Computed values

Task: estimate the r2SCAN result for the point defect I_Se (next to 4 Cd) in Cd3Hg3S4Se2 in P3m1, No. 156 (1-in-6 replacement).
Answer: ΔE_sub 0.71 eV

Q: What does PET-OMAD-S (machine-learned potential) give for Sc4AsTe4 in I4/m, No. 87?
A: The G_VRH is 38.10 GPa, the Hill-averaged Young's modulus is 92.83 GPa, the elastic constant C11 is 121.8 GPa, the elastic constant C12 is 22.04 GPa, the elastic constant C13 is 15.86 GPa and the elastic constant C33 is 144.0 GPa.

Q: What does HISS give for the neutral point defect V_Pt (site 1 of 4) in Pt9Zn2In in P4/mmm, No. 123 (supercell of 24 atoms)?
A: The near-Fermi-level density of states (DOS, window half-width ≈ 0.4 eV) is 0.573 states/eV per atom.

Task: estimate the LDA result for Ga5AlP4Sb2 in Pmm2, No. 25.
Answer: calculated largest eigenvalue gap in the neighborhood of the Fermi level 0.356 eV and calculated electronic gap between occupied and empty levels 0.356 eV

Q: What does BEEF-vdW give for the point defect Fe_Cu in stannite Cu2ZnGeSe4 in I-42m, No. 121 (1-in-8 replacement) (remark: doubtful: the moment doesn't fit the electron count, so bands are partly filled on this k-mesh)?
A: The total spin moment per cell is 3.368 μ_B and the highest spin moment of any atom is 2.943 μ_B.

Task: estimate the GAM result for the point defect Zn_Cu in ScCu4Sn in F-43m, No. 216 (1-in-16 replacement).
Answer: near-Fermi-level density of states (DOS, window half-width ≈ 0.4 eV) 0.577 states/eV per atom

Task: estimate the r2SCAN result for the neutral point defect V_In in Hf4InTe8 in R-3m, No. 166 (supercell of 52 atoms).
Answer: near-Fermi-level density of states (DOS, window half-width ≈ 0.4 eV) 0.310 states/eV per atom

Q: What does optB88-vdW give for Ca4As7P in Cm, No. 8?
A: The ΔE_mix vs. P21/m CaAs2 and P21/m CaP2 is 5.870 meV per atom.

Task: estimate the HSE06 result for the point defect P_N in Ti3AuN in Cmcm, No. 63 (1-in-6 replacement) (remark: doubtful: it includes the strain energy of another functional's geometry).
Answer: ΔE_sub 2.49 eV

Q: What does vdW-DF-C09 give for the neutral point defect In_Al (site 2 of 7) in InAl7P6As2 in Cm, No. 8 (supercell of 32 atoms)?
A: The calculated largest eigenvalue gap in the neighborhood of the Fermi level is 1.348 eV and the calculated electronic gap between occupied and empty levels is 1.348 eV.

Task: estimate the HSE06 result for La2Rh3CuGa4 in P-4m2.
Answer: formation energy per atom -0.82 eV/atom

Q: What does r2SCAN give for CsHO(100) surface in Pnma, No. 62 (film 8.8 angstroms in thickness)?
A: The calculated min. direct gap is 3.350 eV.